Within SOGGA11, SnSi6C [Pm] is found to have an E_form of 0.18 eV per atom. ordered Ga₀.₆In₀.₄As₀.₈Sb₀.₂ [Cm] was studied in SevenNet-0 (machine-learned potential), where its E_form equals -0.25 eV per atom. Within N12, ZnInGaTe₂Se₂ [C2] is found to have an E_form of -0.43 eV per atom. Within HSE06+D3(BJ), ordered In₀.₇₅Ga₀.₂₅Se₀.₇₅S₀.₂₅ [R3m] is found to have an E_form of -0.62 eV per atom. LaIn₂ [Fd3̄m] was studied in OFR2, where its E_form equals -0.59 eV per atom. Within rVV10, SbP₃O₄F₄ [P1] is found to have an E_form of -1.94 eV per atom. Within PET-OMat-S (machine-learned potential), V₂Ni₅Pd [I4/mmm] is found to have an E_form of -0.15 eV per atom. YRhNi [Imma] was studied in PET-OMat-S (machine-learned potential), where its E_form equals -0.61 eV per atom. Within r²SCAN+rVV10, Ag₂WTe₄ [I4̄2m] is found to have an E_form of 0.03 eV per atom. Within DFT-PBEsol, In₅Sb₃Te₃ [Pmm2] is found to have an E_form of -0.14 eV per atom. Ag6Zn [C2/m] was studied in DFT (LDA) (remark: doubtful: it includes the strain energy of another functional's geometry), where its E_form equals 0.00 eV per atom. Within DFT (LDA), PtCuAl [Imm2] is found to have an E_form of -0.63 eV per atom. TaVAu6 [Cmmm] was studied in AM05 (remark: doubtful: it includes the strain energy of another functional's geometry), where its E_form equals 0.02 eV per atom. SrLaPd₂As₂ [P3̄m1] was studied in vdW-DF3-opt2, where its E_form equals -1.13 eV per atom. Within r²SCAN+rVV10, ordered VS₁.₅Te₀.₅ [P3m1] is found to have an E_form of -0.94 eV per atom. Within optB86b-vdW, TaGe [I4₁/amd] is found to have an E_form of 0.01 eV per atom. Within r²SCAN+SOC, TaMoCN [R3m] is found to have an E_form of -0.54 eV per atom. CuSnBi [F-43m] was studied in DFT-HSE06 (remark: doubtful: it includes the strain energy of another functional's geometry), where its E_form equals 0.09 eV per atom. LaCu2Ga3 [P6/mmm] was studied in optB86b-vdW, where its E_form equals -0.44 eV per atom. BeCu₂BrCl₃ [Cm] was studied in DFT-PBEsol, where its E_form equals -0.83 eV per atom. Within HSE06+D3(BJ), CsTaOBrF₃ [P1] is found to have an E_form of -2.89 eV per atom. V3GaO6 [R3] was studied in SOGGA, where its E_form equals -2.15 eV per atom. CsRbOsO₄ [I4̄] was studied in SCAN+rVV10, where its E_form equals -1.47 eV per atom. Within DFT-r2SCAN, Na₃AuTe₂ [R3̄c] is found to have an E_form of -0.90 eV per atom.